Simulation summary

Task: estimate the r2SCAN+rVV10 result for CdIn2Te4 (P-42m).
Answer: net spin moment 0.00 μ_B/atom